| Formula | Space group | Theory | Density of states within about 0.2 eV of the Fermi level [states/eV per atom] |
|---|---|---|---|
| In2PbC | P63/mmc | PBEsol | 0.312 |